r2SCAN+rVV10 gives a vacuum-separated HfO<sub>2</sub> (100) slab containing 6 cation planes and constructed from the non-centrosymmetric orthorhombic structure (space group Pca2_1) (polar axis ∥ c, uncapped, 1×2 cell, Hf-site Gd doping in the first subsurface cation plane, 2 Gd and 1 O vacancy per 51 Å²) (remark: not checked against measurements) a dopant solution energy (bixbyite Gd<sub>2</sub>O<sub>3</sub> consumed, monoclinic HfO<sub>2</sub> formed) of 0.543 eV per Gd and a change in E<sub>vac</sub>(dopant side) − E<sub>vac</sub>(far side) due to doping of -0.55 eV.